Task: estimate the PET-OMat-S (machine-learned potential) result for Li2Lu2Pd2PbSi in #160.
Answer: lowest optical-branch frequency at the BZ center (negative for an imaginary mode) 56.16 cm-1

Task: estimate the MS2 result for Mg5OSe4 in #71.
Answer: reciprocal of the direction-averaged inverse hole effective mass 0.507 m_0

Q: What does rVV10 give for the zirconium tantalum tin telluride ZrTaSnTe6 in #8?
A: The computed E_gap is 0.00 eV.

Q: What does r2SCAN+D3(BJ) give for Cd2Zn3Ga3 in R32 (+3% biaxial strain in the (0001) plane, other dimensions held) (remark: doubtful)?
A: The electronic DOS in a window of about ±0.2 eV centered on the Fermi energy is 0.333 states/eV per atom.